First-principles data

| compound | case | method | hole mass (harmonic mean over directions) [m_e] | energy relative to the unstrained cell [meV/atom] | uniaxial stress, positive in tension [GPa] |
|---|---|---|---|---|---|
| alpha-MgO4S | -2.25% [010] uniaxial strain, lateral dimensions fixed | GGA-PBEsol | 2.018 | 2.882 | -3.073 |